First-principles data

With r2SCAN+rVV10, we obtain for wurtzite AlN co-doped with Mg (8.33% of cation sites) and Ta (4.17% of cation sites) (stress-free, single Al42Mg4Ta2N48 special quasirandom structure, lowest-barrier path found without constraints for polarization reversal in 48 formula units) (remark: not checked against measurements) a barrier height for polarization switching of 83.4 meV per formula unit. With GGA-PBEsol, we obtain for polar orthorhombic (space group No. 29) Hf0.5Zr0.5O2 co-substituted with La (3.12% of cation sites) and Al (3.12% of cation sites) plus compensating O-site vacancies (1.56% of O sites) (cell relaxed to zero stress, single Hf15Zr15LaAlO63 SQS, all units switched together through Pbcm, oxygen penetrating the cation planes) (remark: not checked against measurements) a barrier height for polarization switching of 140.6 meV per formula unit, a ΔE(reversed − initial), same dopant site occupancy of 2.3 meV per formula unit and a half the switched polarization along c of 67.6 μC/cm2. With GGA-PBEsol, we obtain for ZrO2:Ge (Pca2₁, Ge on 6.25% of cation sites) ((001) film, biaxial strain ε = 0%, one Zr30Ge2O64 quasirandom cell, lowest-lying unconstrained +P to −P path found, 32 f.u.) (remark: not checked against measurements) a barrier height for polarization switching of 9.4 meV per formula unit. Calculations on polar orthorhombic (Pca21) HfO2 with In on 6.25% of the cation sites and compensating vacancies on 1.56% of the O sites (stress-free, one quasi-random Hf30In2O63 cell, uniform polarization reversal with oxygen crossing the cation planes, through Pbcm) with r2SCAN meta-GGA (remark: not checked against measurements) yield a barrier height for polarization switching of 190.2 meV per formula unit, a ΔE(reversed − initial), same dopant site occupancy of 11.7 meV per formula unit and a half the switched polarization along c of 69.3 μC/cm2. Calculations on wurtzite AlN co-doped with Ca (8.33% of cation sites) and Si (8.33% of cation sites) (stress-free, single Al40Ca4Si4N48 special quasirandom structure, lowest-barrier path found without constraints for polarization reversal in 48 formula units) with r2SCAN meta-GGA (remark: not checked against measurements) yield a barrier height for polarization switching of 76.9 meV per formula unit. Calculations on polar orthorhombic (Pca21) Hf0.5Zr0.5O2 with La on 3.12% of the cation sites, Ga on 3.12% of the cation sites and compensating vacancies on 1.56% of the O sites (stress-free, one quasi-random Hf15Zr15LaGaO63 cell, uniform polarization reversal through the tetragonal structure) with r2SCAN meta-GGA (remark: not checked against measurements; the tetragonal structure is distorted) yield a barrier height for polarization switching of 43.8 meV per formula unit, a ΔE(reversed − initial), same dopant site occupancy of 22.4 meV per formula unit and a half the switched polarization along c of 45.8 μC/cm2. With r2SCAN meta-GGA, we obtain for wurtzite GaN co-doped with Zn (8.33% of cation sites) and Zr (8.33% of cation sites) (σ = 0, Ga40Zn4Zr4N48 SQS (one configuration), homogeneous P reversal, wurtzite → h-BN-like → inverted wurtzite) (remark: not checked against measurements) a barrier height for polarization switching of 368.2 meV per formula unit, a ΔE(reversed − initial), same dopant site occupancy of 0.4 meV per formula unit and a half the switched polarization along c of 126.2 μC/cm2. With HSE06 on r2SCAN+rVV10 geometries, we obtain for wurtzite AlN co-doped with Mg (16.7% of cation sites) and V (8.33% of cation sites) (stress-free, single Al36Mg8V4N48 special quasirandom structure, lowest-barrier path found without constraints for polarization reversal in 48 formula units) (remark: not checked against measurements) a barrier height for polarization switching of 80.4 meV per formula unit. Calculations on polar orthorhombic (Pca21) Hf0.5Zr0.5O2 with La on 12.5% of the cation sites, Ti on 6.25% of the cation sites and compensating vacancies on 3.12% of the O sites (stress-free, one quasi-random Hf13Zr13La4Ti2O62 cell, uniform polarization reversal with oxygen crossing the cation planes, through Pbcm) with r2SCAN+rVV10 (remark: not checked against measurements; includes an atom's hop to another site) yield a barrier height for polarization switching of 180.5 meV per formula unit, a ΔE(reversed − initial), same dopant site occupancy of 17.3 meV per formula unit and a half the switched polarization along c of 74.7 μC/cm2. Calculations on wurtzite Al0.75Sc0.25N with P on 8.33% of the anion sites (stress-free, one quasi-random Al36Sc12P4N44 cell, lowest unconstrained path found for polarization reversal in 48 formula units) with HSE06 on r2SCAN+rVV10 geometries (remark: not checked against measurements) yield a barrier height for polarization switching of 69.3 meV per formula unit. Calculations on polar orthorhombic (Pca21) ZrO2 with Er on 6.25% of the cation sites and compensating vacancies on 1.56% of the O sites (stress-free, one quasi-random Zr30Er2O63 cell, uniform polarization reversal with the polar and spacer layers swapping roles) with r2SCAN+rVV10 (remark: not checked against measurements) yield a barrier height for polarization switching of 33.1 meV per formula unit, a ΔE(reversed − initial), same dopant site occupancy of 15.2 meV per formula unit and a half the switched polarization along c of 47.8 μC/cm2. Calculations on ZrO2:Ce (Pca2₁, Ce on 6.25% of cation sites) ((001) film, +1% biaxial strain, Zr30Ce2O64 SQS cell, homogeneous polarization switching with polar and spacer layers interchanged) with r2SCAN meta-GGA (remark: not checked against measurements) yield a barrier height for polarization switching of 32.0 meV per formula unit, a ΔE(reversed − initial), same dopant site occupancy of 0.0 meV per formula unit and a half the switched polarization along c of 44.7 μC/cm2. Calculations on wurtzite AlN with B on 8.33% of the cation sites (stress-free, one quasi-random Al44B4N48 cell, uniform polarization reversal through the layered hexagonal structure) with DFT-LDA (remark: not checked against measurements) yield a barrier height for polarization switching of 245.9 meV per formula unit and a ΔE(reversed − initial), same dopant site occupancy of 0.0 meV per formula unit. Calculations on polar orthorhombic (Pca21) ZrO2 with Ca on 3.12% of the cation sites and compensating vacancies on 1.56% of the O sites ((001) film at -2% biaxial strain, one quasi-random Zr31CaO63 cell, uniform polarization reversal with the polar and spacer layers swapping roles) with DFT-LDA (remark: not checked against measurements) yield a barrier height for polarization switching of 40.3 meV per formula unit, a ΔE(reversed − initial), same dopant site occupancy of 25.1 meV per formula unit and a half the switched polarization along c of 56.0 μC/cm2. With r2SCAN+rVV10, we obtain for polar orthorhombic (space group No. 29) Hf0.5Zr0.5O2 co-substituted with Y (3.12% of cation sites) and Ga (3.12% of cation sites) plus compensating O-site vacancies (1.56% of O sites) (cell relaxed to zero stress, single Hf15Zr15YGaO63 SQS, all units switched together through Pbcm, oxygen penetrating the cation planes) (remark: not checked against measurements) a barrier height for polarization switching of 135.7 meV per formula unit, a ΔE(reversed − initial), same dopant site occupancy of 5.4 meV per formula unit and a half the switched polarization along c of 68.1 μC/cm2. Calculations on wurtzite Ga0.75Sc0.25N with Al on 16.7% of the cation sites (stress-free, one quasi-random Ga28Sc12Al8N48 cell, uniform polarization reversal through the layered hexagonal structure) with r2SCAN+rVV10 (remark: not checked against measurements) yield a barrier height for polarization switching of 237.1 meV per formula unit and a ΔE(reversed − initial), same dopant site occupancy of 1.2 meV per formula unit. Calculations on gallium-doped Hf0.5Zr0.5O2 in the polar Pca2_1 phase, Ga on 6.25% of cation sites with compensating V_O on 1.56% of O sites ((111) film, +2% biaxial strain, Hf15Zr15Ga2O63 SQS cell, homogeneous polarization switching via Pbcm with O crossing the cation planes) with r2SCAN+rVV10 (remark: not checked against measurements) yield a barrier height for polarization switching of 162.0 meV per formula unit, a ΔE(reversed − initial), same dopant site occupancy of 11.8 meV per formula unit, a half the switched polarization along c of 75.1 μC/cm2 and a spontaneous polarization in the film thickness direction of 42.7 μC/cm2. Calculations on magnesium-doped ZrO2 in the polar Pca2_1 phase, Mg on 3.12% of cation sites with compensating V_O on 1.56% of O sites (ε = +2% (biaxial), (001) film, Zr31MgO63 SQS supercell, uniform P reversal along the tetragonal-mediated path) with DFT-LDA (remark: not checked against measurements; the band's highest image may be no saddle; the tetragonal structure is no minimum here, so the path may pass by others) yield a barrier height for polarization switching of 33.0 meV per formula unit. With r2SCAN meta-GGA, we obtain for polar orthorhombic (Pca21) Hf0.5Zr0.5O2 with Al on 6.25% of the cation sites and compensating vacancies on 1.56% of the O sites ((001) film at -2% biaxial strain, one quasi-random Hf15Zr15Al2O63 cell, uniform polarization reversal with the polar and spacer layers swapping roles) (remark: not checked against measurements) a barrier height for polarization switching of 40.3 meV per formula unit, a ΔE(reversed − initial), same dopant site occupancy of 29.0 meV per formula unit and a half the switched polarization along c of 46.0 μC/cm2. Calculations on wurtzite AlN with Zn on 25% of the cation sites and Si on 25% of the cation sites (stress-free, one quasi-random Al24Zn12Si12N48 cell, uniform polarization reversal through the layered hexagonal structure) with r2SCAN meta-GGA (remark: not checked against measurements) yield a barrier height for polarization switching of 402.2 meV per formula unit, a ΔE(reversed − initial), same dopant site occupancy of 10.5 meV per formula unit and a half the switched polarization along c of 139.1 μC/cm2. Calculations on wurtzite AlN with Zn on 8.33% of the cation sites and V on 4.17% of the cation sites (stress-free, one quasi-random Al42Zn4V2N48 cell, lowest unconstrained path found for polarization reversal in 48 formula units) with HSE06 on r2SCAN+rVV10 geometries (remark: not checked against measurements) yield a barrier height for polarization switching of 84.3 meV per formula unit. With HSE06 on r2SCAN+rVV10 geometries, we obtain for lutetium-doped HfO2 in the polar Pca2_1 phase, Lu on 6.25% of cation sites with compensating V_O on 1.56% of O sites (stress-free, single Hf30Lu2O63 special quasirandom structure, lowest-barrier path found without constraints for polarization reversal in 32 formula units) (remark: not checked against measurements) a barrier height for polarization switching of 63.1 meV per formula unit. With HSE06 on r2SCAN+rVV10 geometries, we obtain for silicon-doped Pca2_1 ZrO2 (6.25% of cation sites) with the dopants filling neighbouring cation planes perpendicular to the polar c axis successively (no applied stress, Zr30Si2O64 supercell, polarity inversion in 32 f.u. via the lowest-energy unconstrained route found) (remark: not checked against measurements; the path passes a structure below both polar states) a barrier height for polarization switching of 0.4 meV per formula unit. Calculations on calcium-doped Hf0.5Zr0.5O2 in the polar Pca2_1 phase, Ca on 3.12% of cation sites with compensating V_O on 1.56% of O sites ((001) film, biaxial strain ε = +1%, one Zr16Hf15CaO63 quasirandom cell, lowest-lying unconstrained +P to −P path found, 32 f.u.) with r2SCAN+rVV10 (remark: not checked against measurements; the path passes a structure below both polar states) yield a barrier height for polarization switching of 27.8 meV per formula unit.